Calculated properties

| formula | space group | system | theory | calculated band gap Eg [eV] |
|---|---|---|---|---|
| MgBeTe₂ | I4̄2d | start: r²SCAN | GW (G0W0 from r²SCAN) | 3.54 |